gaseous IrF4I2 by ωB97M-V//ωB97X-D3(BJ) (remark: the doublet is spin-contaminated, so the true gap may be twice this; a species has a lower, rearranged form; strong spin-orbit coupling is left out) => doublet-minus-quartet energy 1.9 kJ mol⁻¹
gaseous Co(Me-amd)2, Me-amd: N,N'-dimethylacetamidinate by PW6B95-D3(BJ)//ωB97X-D3(BJ) => doublet-minus-quartet energy 22.3 kJ mol⁻¹